formula, space group, case, method, remark, surface energy [J/m²], measured
BaP10(021) slab, "Cmc2_1, no. 36", -, r²SCAN, may be polar, 0.43, -
CdHg11Cs12Sb12Se36(110) slab, "Cm, no. 8", -, r²SCAN, perhaps lowered by a distortion, 0.20, -
NiTbGe2(110) slab, "Cmcm, no. 63", spin-unpolarized, PBEsol, -, 1.30, -
PbY16Zn7S32, P-43m, (310) surface, r²SCAN, -, 0.68, -
ZnRh(110) slab, "Pm-3m, no. 221", -, r²SCAN, -, 1.89, -
Ag23TlS8F8(001) slab, "P1, no. 1", -, r²SCAN, perhaps lowered by a distortion, 0.27, -
Zr3Y2Ge4(30-2) slab, "P2_1/c, no. 14", -, r2SCAN+rVV10, -, 1.79, -
wurtzite GaP(11-20) slab, "P6_3mc, no. 186", -, r2SCAN+rVV10, -, 0.95, "GaP (F-43m): surface energy 2.6 J/m² (single crystal, (100) face, indentation bend fracture)"